Simulation summary

[PBEsol+D3] Al6Te2Se3S [P3m1]: effective mass of electrons = 0.45 m_0
[PBEsol+DMFT] VB₄ [#71]: maximum long-time d-shell magnetic moment in the paramagnetic phase = 0.187 μB, largest instantaneous d-shell magnetic moment = 1.756 μB, m*/m_band = 1.199